Calculated properties

silicon, interstitial C atom, Cs-symmetric defect, net charge -1
functional: HSE06 at r²SCAN's lattice
⟨d(C–Si)⟩ (defect C, 3 neighbors, 64-site cell, 1 k-point): 1.782 Å

disilicon dinitride oxide (Cmc2_1), C–vacancy defect pair (C_N–V_O), C1 geometry, q = 0
functional: PBEsol at r²SCAN's lattice
⟨d(C–Si)⟩ over 3 Si neighbors of the defect C: 1.826 Å